zircon (ZrSiO4), migration of the Na interstitial, path: the lowest for long-range travel along one line, charge +1; DFT (PBEsol) (remark: not checked against measurements); migration barrier 0.15 eV; activation volume for migration (positive when the barrier increases with pressure) 0.5 Å^3; strain derivative of the migration barrier for biaxial strain in the (001) plane (tensile positive) -23 meV/%; dE_m/dε (uniaxial stress ∥ [100], tensile ε > 0) -11 meV/%
pristine Mo(110), ordered monolayer of the thiol C8H18S (R-SH → RS* + ½ H2, R = octyl), Γ = 3.58 molecules nm⁻², 1/cell; optB88-vdW on rev-vdW-DF2 geometries (remark: not checked against measurements); SAM formation energy per molecule vs the unfunctionalized surface and gas-phase precursor (negative if exothermic) -3.31 eV
TiAl3 (space group I4/mmm), substitutional Mg impurity at the Al site (Mg_Al), lowest-energy inequivalent site, rich limits bounded by the elemental phases or spontaneous vacancy formation, competing compounds not considered; optB86b-vdW on r2SCAN geometries (remark: not checked against measurements); E_sol(Mg), Ti-rich, μ_Mg = E_bulk(Mg) 0.44 eV; E_sol(Mg), Al-rich, μ_Mg = E_bulk(Mg) 0.98 eV
tetragonal (P42/nmc) ZrO2 with Al on 3.12% of the cation sites, Sc on 3.12% of the cation sites and compensating vacancies on 1.56% of the O sites, stress-free, one quasi-random Zr30AlScO63 cell; r2SCAN meta-GGA (remark: the same calculation in r2SCAN+rVV10 missed its lab check); mean static dielectric constant at fixed strain 54.4; lowest principal static dielectric constant at constant strain 19.7; median principal value of the static relative permittivity tensor, constant strain 61.5; largest principal static dielectric constant at fixed strain 82.0
gaseous Mo(EtCp)2H⁻, singlet, anion of: bis(ethylcyclopentadienyl)hydridomolybdenum; ωB97X-D3(BJ); zero-point energy correction 7.836 eV
interstitial H near the interface of Al2O3 on As-terminated In0.5Ga0.5As(001), in In0.5Ga0.5As, 1.2 Å from interface 2 (lower As-terminated In0.5Ga0.5As(001) face/Al2O3), bonded to 1 As for q = +1 and 1 As for q = -1; HSE06 hybrid DFT (remark: one site in one model; this method missed its lab check); isotropic As-75 hyperfine coupling constant of the atom with the largest spin density, charge state 0 94.7 MHz
single Sc atom on freestanding monolayer 1H-TaS2 with a V_Ta defect, adsorption minimum, periodically repeated 47-atom sheet; rev-vdW-DF2; Φ (atom side) 6.14 eV
amorphous In-Ga-Zn-O (In:Ga:Zn = 1:1:4), O atom (neighbours Zn at 1.94 Å (which has 4 O), Zn at 1.97 Å (4 O), Zn at 2.13 Å (4 O), In at 2.13 Å (6 O)), melt-quench model no. 1, without defects, 1 eV smearing, energy calibration from the experimental ZnO peak position; r2SCAN with half a core hole (remark: not checked against measurements; a learned potential made the glass); O K-edge σ_abs at peak 1 of 4 0.98 Mb; σ_abs at O K-edge peak 2 of 4 0.94 Mb; O K-edge absorption cross section at the 3rd of 4 peaks 1.07 Mb; O K-edge XAS peak cross-section (peak 4 of 4) 0.55 Mb